Calculated properties

Task: estimate the r²SCAN+SOC result for a Ba-on-Sr substitution (Ba<sub>Sr</sub>) in Sr<sub>2</sub>CaAl<sub>9</sub> (R-3m) (1/8 substitution).
Answer: electronic DOS in a window of about ±0.4 eV centered on the Fermi energy 0.375 states/eV per atom